First-principles data

amorphous InGaZnO4, In atom (bonded to 6 O; to 5 O without the defect; 2.73 Å from the defect) at interstitial H (charge -1; as a hydroxyl; nearest metals Zn at 2.6 Å, Zn at 2.7 Å, In at 2.7 Å, Ga at 3.1 Å and Ga at 3.3 Å); r2SCAN (remark: not checked against measurements; a learned potential made the glass; metals trap two of the electrons, and in HSE06 such forms are almost never as stable as charge +1; includes a lasting rearrangement of the glass; without the cell's charged background, about 0.2 eV higher per unit of positive charge; with the core hole its sign may differ); initial-state ΔBE(In 1s) vs. the In mean in the defect-free film: 0.33 eV; initial-state In 1s core-level shift (CLS) from the same atom's binding energy in the pristine structure: 0.05 eV
cubic SrTiO3 [Pm-3m], As on O's site; r2SCAN; d<sub>NN</sub>(As–Ti) at q = -1: 2.25 Å; As off-site displacement, q = -1: 0.24 Å
gas-phase ligand-exchange reaction WO2Cl2 + BH3 → WH(O)2Cl + BH2Cl; ωB97X-D3(BJ); reacting W-Cl bond length in reactant 1: 2.25 Å; Mayer's bond order for the reacting tungsten-chlorine bond in the first-listed reactant: 1.09; net charge on the W atom in reactant 1 by Hirshfeld partitioning: 0.78 e; second reactant's reacting B–H bond length: 1.20 Å; B–H Mayer bond order in the second reactant (reacting bond): 0.98; charge on the boron centre in the second reactant by Hirshfeld partitioning: 0.18 e
O-site F in amorphous In-Zn mixed oxide ([In]:[Zn] = 5:1), O site, first coordination shell in the undefected structure: 3 In at 2.09, 2.10, 2.16 Å; HSE06 (relaxed in HSE06) (remark: a learned potential made the glass; not checked against measurements; one site in one model; may include the glass's own relaxation; the ion has left its site, so it's more like an interstitial near a neutral vacancy); E<sub>CBM</sub> - E(+/−): -1.06 eV